DFT results

amorphous Ni36Al54O10, melt-quenched by GGA-PBEsol (remark: its elements have begun to separate, so it may depend on the cell's size; a learned potential made the glass) → d_min(O–O) 2.42 Å, closest O···Ni contact 2.50 Å, closest O···Al contact 1.74 Å, d_min(Ni–Ni) 2.25 Å, closest Ni···Al contact 2.25 Å, d_min(Al–Al) 2.49 Å